DFT results

Formula & Space group & Method & Result \\
\hline
BaNiRhP2 & I-4m2 & r²SCAN & bare intraband plasma frequency ħω_p 4.56 eV; smallest principal Drude plasma energy ħω_p 3.00 eV; lowest-energy plasmon 13.29 eV; localized surface plasmon resonance quality factor −ε1/ε2 at 633 nm 0.04; solar absorptivity of the opaque material 48 %; visible transmittance T_vis at a film thickness of 10 nm 51 % \\
Au2HfAl & Fm-3m & r²SCAN & bare intraband plasma frequency ħω_p 5.88 eV; lowest-energy plasmon 13.23 eV; localized surface plasmon resonance quality factor −ε1/ε2 at 633 nm 0.22; solar absorptivity of the opaque material 41 %; visible transmittance T_vis at a film thickness of 10 nm 24 %; mean imaginary part of the interband dielectric function from 800 to 2500 nm 19 \\
Ba2RhIrGa6 & C2/m & r²SCAN & bare intraband plasma frequency ħω_p 1.91 eV; smallest principal Drude plasma energy ħω_p 1.82 eV; lowest-energy plasmon 12.32 eV; solar absorptivity of the opaque material 48 %; visible transmittance T_vis at a film thickness of 10 nm 19 %; hyperbolic bandwidth 0.00 eV \\
YPdB4 & I4/mmm & r²SCAN & bare intraband plasma frequency ħω_p 2.76 eV; lowest-energy plasmon 18.26 eV; localized surface plasmon resonance quality factor −ε1/ε2 at 633 nm 0.08; solar absorptivity of the opaque material 48 %; visible transmittance T_vis at a film thickness of 10 nm 35 %; hyperbolic bandwidth 0.00 eV \\
Ge5AsTe4 & I4/mmm & r2SCAN+rVV10 & bare intraband plasma frequency ħω_p 4.84 eV; smallest principal Drude plasma energy ħω_p 2.33 eV; lowest-energy plasmon 5.69 eV; localized surface plasmon resonance quality factor −ε1/ε2 at 633 nm 0.85; solar absorptivity of the opaque material 25 %; visible transmittance T_vis at a film thickness of 10 nm 9 % \\
Sr2MgRh2 & P4/mbm & r²SCAN & bare intraband plasma frequency ħω_p 2.33 eV; smallest principal Drude plasma energy ħω_p 1.90 eV; lowest-energy plasmon 7.12 eV; localized surface plasmon resonance quality factor −ε1/ε2 at 633 nm 0.01; solar absorptivity of the opaque material 48 %; visible transmittance T_vis at a film thickness of 10 nm 30 % \\
Ni2SbAs3 & Pm & r²SCAN & bare intraband plasma frequency ħω_p 4.18 eV; smallest principal Drude plasma energy ħω_p 3.55 eV; lowest-energy plasmon 19.39 eV; solar absorptivity of the opaque material 42 %; visible transmittance T_vis at a film thickness of 10 nm 13 %; hyperbolic bandwidth 0.00 eV \\
YAg8Ga4 & I4/mmm & r²SCAN & bare intraband plasma frequency ħω_p 5.03 eV; smallest principal Drude plasma energy ħω_p 4.59 eV; lowest-energy plasmon 9.97 eV; localized surface plasmon resonance quality factor −ε1/ε2 at 633 nm 0.75; solar absorptivity of the opaque material 30 %; visible transmittance T_vis at a film thickness of 10 nm 25 % \\